Simulation summary

| compound | space group | case | method | remark | result |
|---|---|---|---|---|---|
| cubic NiSi2 | Fm-3m | He interstitial, in a 1 bar helium atmosphere, barring compound formation | DFT-r2SCAN | not checked against measurements | log₁₀ ceq (dissolved He atoms per host atom, T = 100 °C) -31.6; log₁₀ ceq (dissolved He atoms per host atom, T = 400 °C) -20.6; log₁₀ ceq (dissolved He atoms per host atom, T = 800 °C) -15.5 |
| Ir(CH2CHCH2)(CO)3* → Ir(CH2CCH2)(CO)3* + H* on Ir(211) already carrying 7.7 × 10¹⁴ CO/cm² | - | simulation cell of 1.82 nm² in the surface plane | r2SCAN+rVV10//rev-vdW-DF2 | the same calculation in rev-vdW-DF2 missed its lab check on clean surfaces' barriers | apparent activation energy relative to the gas-phase reactant -3.29 eV; ΔETS relative to the clean surface (gas-phase reference for both) 1.41 eV |
| As substituting for In near the interface of HfO2 with In-terminated InAs(001) | - | 6.7 Å into the InAs from interface 2, the lower cation-terminated (001) face of InAs against HfO2, at a site bonded to 4 As | TASK | one site in one model; shallow levels aren't counted | equilibrium charge state with EF = E_VBM of InAs 2 e; stable charge state for the Fermi level at the InAs conduction band minimum 0.00 e |
| O vacancy near the interface of amorphous HfO2 on single-layer WS2 | - | z = 3.0 Å into a-HfO2 (z = 0 at interface 2), bonding neighbors: 4 Hf | HISS | one site in one model; shallow levels aren't counted; a nearby site is lower; a lower state of another sort isn't counted; a lower structure may be missing | charge state of lowest formation energy for EF from Ev to Ec of monolayer WS2 2 e |
| clean Al(111) | - | reaction Et* → CH2=CH2* + H* (ligand's decomposition on a metal; following C2H6 → Et* + H), 1.10 nm² slab cell | RPBE//r2SCAN+rVV10 | - | activation barrier 1.52 eV; reverse barrier 0.40 eV |
| rutile TiO2 | - | Mo at the Ti position, charge -1, spin 3/2, about D2h symmetry, nucleus: O with 2 Ti at 1.90 to 1.92 Å and 1 Mo at 2.06 Å, 2.06 Å from the atom with the most spin, mean of 4 alike | DFT-HSE06 | - | spin-up minus spin-down p occupation in the atom's PAW sphere 0.003 electrons |
| tetragonal SnZn2O4 | P4_122 | Ba at the Sn position | DFT-r2SCAN | this charge state isn't settled | Bader charge of the Ba atom in charge state +4 1.60 e |
| non-crystalline In-Zn oxide of metal composition In:Zn = 1:5 | - | O atom (bonded to 1 In and 3 Zn; 3.20 Å from the defect) at interstitial H (charge +1; as a hydroxyl; nearest metals In at 2.5 Å, Zn at 2.5 Å, Zn at 2.6 Å, Zn at 2.8 Å and Zn at 2.8 Å) | LAK on r2SCAN geometries | such values missed their lab check; a learned potential made the glass; includes a lasting rearrangement of the glass; the sign means little, as η is near 1 | ¹⁷O NMR quadrupolar coupling parameter C_Q 3.25 MHz |
| Sb on the Si site at the tetragonal MoSi2(110)/Ru(0001) coincidence interface | - | solute coverage 1 atom per 1.24 nm², 7:19 coincidence cell, 4.2° rotation, Ru strained 1.6% and 1.3% | DFT-PBEsol | the same calculation in r2SCAN missed its lab check; an idealized interface, with no sites tried inside the Ru; the conductor would break within itself first | Rice-Wang change in work of separation per solute atom, solute on the Ru fracture surface (negative if embrittling) -2.09 eV |
| rocksalt MgO | - | Mn at the Mg position, M_tot = 4 μ_B at q = +1, M_tot = 5 μ_B at q = 0 | HISS | - | configuration-coordinate difference ΔQ between the q = +1 and q = 0 equilibrium geometries 1.69 amu^½ Å; max. atomic displacement, +1/0 0.19 Å |
| Co atom inserted into amorphous GeSe | - | defect charge -1, energetically preferred site of each cell, arithmetic mean over cells | DFT-r2SCAN | this method missed its lab check; a learned potential made the glass; charge or spin leaves the guest in some cells | d_min(Co–X), X = any neighbouring atom 2.29 Å |
| tetragonal Ti2CN | I4_1/amd | B hopping between interstitial positions, highest TS for 2D diffusion in the (001) plane, B coordination: 1 N + 1 C | DFT-r2SCAN | - | nearest B–N separation 1.40 Å; nearest B–C separation 1.48 Å; separation of the boron atom from the closest ideal B-neighboring titanium lattice site 1.38 Å; site-to-site distance d for the B jump 1.65 Å |
| monoclinic HfO2 | P21/c | Ca on Hf's site next to Sn on Hf's site, charge -2, atom: Ca with 7 O at 2.21 to 2.43 Å, part of the defect | HSE06 ΔSCF on r2SCAN geometries | such values missed their lab check, which had only other elements | Ca 2p BE shift referenced to the calcium-on-hafnium defect with charge -2 0.11 eV |
| ZrSSe-on-PtSe2 bilayer with the ZrSSe layer ordered S-Zr-Se upward, in the intermediate stacking midway between AbC AcB and AbC BaC | - | stacking notation starts at the bottom, capitals mark anions, common in-plane lattice imposed on the layers | rev-vdW-DF2 | not checked against measurements; sensitive to the choice of valence shells | E − E(AbC AcB) 5.10 meV per unit cell; interlayer separation measured between the facing planes of atoms 3.097 Å |
| H2O* → OH* + H* on Ru(0001) already carrying 6.9 × 10¹⁴ CH3/cm² | - | simulation cell of 1.02 nm² in the surface plane | RPBE//rev-vdW-DF2 | any barrier to entering the layer is left out | apparent activation energy relative to the gas-phase reactant 0.80 eV |
| a-SiO2, 1.4 free OH per square nanometre | - | reaction Si* + 2 Zn(CH3)2(g) → [2 Zn in Si's place]* + Si(CH3)4(g) at a top Si atom (originally bonded to 4 O), lateral cell area of 1.45 nm² | HSE06-D3(BJ)//r2SCAN+rVV10 | not checked against measurements; another Si also takes a fifth neighbour, which the equation doesn't show; one patch of a glass that a learned potential made; the site is in a strained three-membered ring; the surface is metastable, as it has a lower form | energy change of the conversion reaction -0.31 eV |
| TiN | Fm-3m | open step along [11-2] on the Ti-ended (111) surface, unreconstructed, one layer high, from the vicinal (7 11 9) surface with terraces 13.4 Å wide, lowest-energy edge termination in PBEsol at midway chemical potentials, whose least coordinated atom is Ti with 3 neighbours, with 1 more N atom per period than the crystal and its terraces would have | RPBE on rescaled PBEsol geometries | such dipoles came out smaller than the few measured ones | step dipole moment per repeat unit (positive when it reduces the work function) 0.895 D |
| InGaZnO4 (amorphous, surface OH: 6.9 nm⁻²) | - | band of the O-H stretch of hydrogen-bonded OH bonded to Ga and In (one mode per cell) at the reacting site after the step O-H* + AlMe3 → O-AlMe2* + CH4, lateral cell size 1.2 nm² | rev-vdW-DF2 | such values missed their lab check in r2SCAN+rVV10; one small patch, and a learned potential made the glass; the product may have lower forms | harmonic frequency ω 3286 cm-1 |
| cubic NbC | Fm-3m | dissolved Sn, rich limits from the elemental reference phases or the onset of spontaneous vacancy formation, neglecting secondary compound phases | optB86b-vdW on r2SCAN geometries | not checked against measurements; this route is in doubt | activation energy for interstitial diffusion at equilibrium under Nb-rich conditions, referenced to the most stable site 10.86 eV; activation energy for interstitial diffusion at equilibrium under C-rich conditions, referenced to the most stable site 10.98 eV |
| one Cd atom on free-standing monolayer 1H-WS2 with two neighbouring S vacancies in the upper face | - | - | RPBE on r2SCAN+rVV10 geometries | not checked against measurements; assumes that the spin changes freely | Eb(top→bottom) through the sheet, referenced to the landing site 5.96 eV; activation energy for passing through the sheet from below, starting from the landing site 6.54 eV |
| gas-phase protolysis Sc(Me-amd)Cp2 + HCl → Sc(Me-amd)CpCl + CpH | - | Me-amd: N,N'-dimethylacetamidinate | ωB97X-D3(BJ) | - | singlet TS entropy relative to isolated reactants (T = 298 K, p = 1 bar) -159.5 J/(mol K); change in zero-point energy on going from the free reactants to the singlet transition state 0.0 kJ/mol |
| 3C-SiC | F-43m | Mn on Si's site, neutral, 3 unpaired electrons | DFT-r2SCAN | rough, as its electronic state depends on the k-points; rough, as an atom is too loosely held to be harmonic; sensitive to a small gap between the defect's levels | force constant k of the Mn–C stretch (3 nearest C atoms) 9.3 eV/Å²; bond-stretching force constant k between Mn and its 4th closest C atom 8.9 eV/Å² |
| CH3OH on O-precovered Mo(110) (6.2 O/nm²) | - | simulation cell of 1.12 nm² in the surface plane | RPBE//rev-vdW-DF2 | the same calculation in rev-vdW-DF2 missed its lab check on clean surfaces | adsorption energy E_ads (negative = bound) -0.21 eV; weakening of adsorption relative to the clean surface (positive if weaker) 0.06 eV |
| clean Ag(111) | - | ordered monolayer of the phosphonic acid C18H39O3P (R-PO(OH)2 → RPO3* + H2, R = octadecyl), 3.47 molecules/nm², 1 per cell | r2SCAN+rVV10 on rev-vdW-DF2 geometries | this kind of calculation missed its lab check; such changes were mostly too negative | work function change upon coating 0.26 eV |